DFT results

MgRuSi4 (space group No. 69), neutral native Si interstitial (Si_i), 24-atom cell, from the pure elements by WC (remark: doubtful: it includes the strain energy of another functional's geometry) => energy of formation 2.09 eV